Simulation summary

CuCdAlS3 (Cm), -1% biaxial strain in the (001) plane / r²SCAN / E(ε) − E(0): 1.256 meV atom⁻¹ / mean biaxial stress (tension positive): -0.993 GPa
aluminum antimonide AlSb, +0.8% biaxial strain in the (110) plane / GGA-PBEsol / E(ε) − E(0): 1.220 meV atom⁻¹ / mean biaxial stress (tension positive): 0.856 GPa
Al₅InN₄As₂ (#146), +2.4% biaxial strain in the (0001) plane, other dimensions held / vdW-DF3-opt2 / E(ε) − E(0): 14.85 meV atom⁻¹ / mean biaxial stress (tension positive): 5.940 GPa
beta-GaN, +3% biaxial strain in the (110) plane / BEEF-vdW / E(ε) − E(0): 23.38 meV atom⁻¹ / mean biaxial stress (tension positive): 10.25 GPa
anatase TiO₂, +1.5% shear strain between [001] and [100] / GGA-PBEsol / E(ε) − E(0): 0.353 meV atom⁻¹ / shearing stress: 0.703 GPa
SiSn (#51), +1.2% biaxial strain in the (001) plane / r²SCAN / E(ε) − E(0): 2.575 meV atom⁻¹ / mean biaxial stress (tension positive): 1.269 GPa
SiP (R-3m), +2% biaxial strain in the (0001) plane, other dimensions held / r²SCAN+D3(BJ) / E(ε) − E(0): 10.72 meV atom⁻¹ / mean biaxial stress (tension positive): 4.139 GPa
Zn₆Te₅S (#8), +1% biaxial strain in the (001) plane / PET-MAD-S 1.6+D3(BJ) (machine-learned potential) / E(ε) − E(0): 1.646 meV atom⁻¹ / mean biaxial stress (tension positive): 0.991 GPa
BaSrCuO2Se (I4/mmm), +0.5% biaxial strain in the (001) plane / PET-MAD-S 1.6 (machine-learned potential) / E(ε) − E(0): 0.611 meV atom⁻¹ / mean biaxial stress (tension positive): 1.026 GPa
Al, +2.25% shear strain between [001] and [110] / EAM (force field) / E(ε) − E(0): 0.833 meV atom⁻¹ / shearing stress: 0.717 GPa
H₆O₂ICl (#160), -3% biaxial strain in the (0001) plane / r²SCAN+rVV10 / E(ε) − E(0): 2.645 meV atom⁻¹ / mean biaxial stress (tension positive): -0.963 GPa
hafnium zirconium oxide Hf₅ZrO₆ (#174), +3% shear strain between [1-100] and [0001] / SevenNet-0 (machine-learned potential) / E(ε) − E(0): 3.217 meV atom⁻¹ / shearing stress: 2.711 GPa
Ta₂NbV₃Mn₆ intermetallic (#65), +2% biaxial strain in the (010) plane / PET-OMat-S (machine-learned potential) / E(ε) − E(0): 10.61 meV atom⁻¹ / mean biaxial stress (tension positive): 6.274 GPa
sphalerite (ZnS), -1% uniaxial strain along [001] / PET-OMat-S (machine-learned potential) / E(ε) − E(0): 0.298 meV atom⁻¹ / uniaxial normal stress (compression negative): -0.516 GPa
SiGe (#186), +1% biaxial strain in the (10-10) plane / r²SCAN / E(ε) − E(0): 2.612 meV atom⁻¹ / mean biaxial stress (tension positive): 1.936 GPa
β-TeO₃, +0.8% biaxial strain in the (10-10) plane / r²SCAN / E(ε) − E(0): 1.419 meV atom⁻¹ / mean biaxial stress (tension positive): 2.435 GPa
lutetium copper oxide LuCuO₂ (#166), +2% biaxial strain in the (10-10) plane, other dimensions held / GGA-PBEsol / E(ε) − E(0): 12.29 meV atom⁻¹ / mean biaxial stress (tension positive): 6.582 GPa
magnesium copper gallium selenide Mg₂CuGaSe₄ (#121), +0.8% uniaxial strain along [110] / PET-OMat-S (machine-learned potential) / E(ε) − E(0): 0.309 meV atom⁻¹ / uniaxial normal stress (compression negative): 0.487 GPa
CaCdAl8O14 (C2), +1.5% uniaxial strain along [010], other dimensions held / PET-OMat-S (machine-learned potential) / E(ε) − E(0): 1.853 meV atom⁻¹ / uniaxial normal stress (compression negative): 3.109 GPa
scandium aluminum nitride ScAlN₂ (#141), -3% biaxial strain in the (110) plane / GGA-PBEsol / E(ε) − E(0): 32.70 meV atom⁻¹ / mean biaxial stress (tension positive): -18.23 GPa
AcCsTeSe (#160), -1% uniaxial strain along [11-20] / MACE-MPA-0 (machine-learned potential) / E(ε) − E(0): 0.565 meV atom⁻¹ / uniaxial normal stress (compression negative): -0.415 GPa
hexagonal CdSe, -1% uniaxial strain along [1-100] / bond-order (force field) / E(ε) − E(0): 0.518 meV atom⁻¹ / uniaxial normal stress (compression negative): -0.608 GPa
Ta (Im-3m), -1% biaxial strain in the (111) plane / EAM (force field) / E(ε) − E(0): 3.542 meV atom⁻¹ / mean biaxial stress (tension positive): -3.149 GPa
scandium aluminum nitride Sc₂AlN₃ (#139), +2.25% uniaxial strain along [001] / SCAN / E(ε) − E(0): 4.979 meV atom⁻¹ / uniaxial normal stress (compression negative): 6.629 GPa